We ran GFN1-xTB (tight binding) on Ti₃NbN₄ (P4/mmm) (ε_[110] = +1.2%, uniaxial) and found that its average volume per atom is 8.6 Å^3/atom.

When Al₂NP (P3m1) is calculated with r2SCAN, the lowest zone-center optical phonon frequency (negative if imaginary) is 159.3 1/cm.

We ran PBE+D3(BJ) on TaWMo₂Se₈ (Cm) (ε_[010] = +2.25%, uniaxial) and found that its average volume per atom is 20.4 Å^3/atom.

When TlGa₃AlSb₅ (R3m) is calculated with PET-MAD-S 1.6+D3(BJ) (machine-learned potential) (remark: without LO-TO splitting), the highest optical phonon frequency at Γ is 320 1/cm.

We ran MACE-MPA-0 (machine-learned potential) on 4H-germanium ((10-10) in-plane biaxial strain of +1.5%) and found that its lowest zone-center optical phonon frequency (negative if imaginary) is 57.05 1/cm.

When Mn₃S₄ (Fd-3m) ((111) in-plane biaxial strain of +1.2%) is calculated with MACE-MPA-0 (machine-learned potential), the strain-induced change in total energy is 1.185 meV per atom and the mean biaxial stress (tension positive) is 0.878 GPa.

We ran r2SCAN on Co3Ag2Cu (P3m1) and found that its magnetic moment is 0.95 μ_B/atom.

When Ca₃AsPO₈ (R3m) is calculated with PBE, the electron effective mass m* is 0.51 m₀.